DFT results

Q: What does HSE give for Lu substituting for Sn in fluorite-type PtSn2 (Fm-3m) (1 in 16)?
A: The DOS within ~0.4 eV of E_F is 0.281 states/eV per atom.

Q: What does AM05 give for Sc12TiIn3 (P4/mmm)?
A: The DOS within ~0.4 eV of E_F is 1.453 states/eV per atom.

Task: estimate the GGA-PBEsol result for Sb_Sn in YRh2Sn (P4/mmm) (1 in 8).
Answer: DOS within ~0.4 eV of E_F 0.594 states/eV per atom

Q: What does GGA-PBEsol give for neutral Sc_Sn in Mg2ScSn (P4/mmm) (32-atom cell)?
A: The DOS within ~0.4 eV of E_F is 0.572 states/eV per atom.

Q: What does r2SCAN+rVV10+SOC give for Hf5TiC3N3 (P3m1)?
A: The DOS within ~0.4 eV of E_F is 0.242 states/eV per atom.

Q: What does GGA-PBEsol give for Mn_Sb in Sc3Sb2Te (C2/m) (1 in 10)?
A: The DOS within ~0.4 eV of E_F is 0.432 states/eV per atom.

Q: What does HSE give for TiCu2Ni3 (Imm2)?
A: The DOS within ~0.4 eV of E_F is 0.407 states/eV per atom, the Hill-averaged shear modulus G_H is 68.38 GPa, the VRH-averaged elastic modulus E is 181.5 GPa, the maximum zone-centre vibrational frequency of the computational cell is 432.1 cm^-1, the mixing enthalpy with respect to F-43m TiCu5 and F-43m TiNi5 is 8.947 meV atom⁻¹ and the Poisson's ratio (Hill) is 0.327.

Q: What does DFT-LDA give for neutral Ni_Pd (next to 4 Fe, 3 Ni, 3 Pd and 2 Pt) in Fe3PtPd3Ni5 (Pm) (24-atom cell)?
A: The DOS within ~0.4 eV of E_F is 0.994 states/eV per atom, the spin polarization near E_F is -59.88 %, the net spin magnetic moment per cell is 27.63 μ_B and the largest single-site spin moment (m_max) is 3.005 μ_B.